Calculated properties

| Compound | Symmetry | Method | ⟨ħω_p⟩ [eV] |
|---|---|---|---|
| TiTaOs2 | Fm-3m | r2SCAN, from the Fermi surface | 4.59 |
| Hf4C3N | R-3m | r2SCAN, from the Fermi surface | 4.72 |
| Ba5GeBr5 | C2/m, #12 | r2SCAN, from the Fermi surface | 1.93 |
| padmaite (BiPdSe) | - | r2SCAN+rVV10, from the Fermi surface | 2.90 |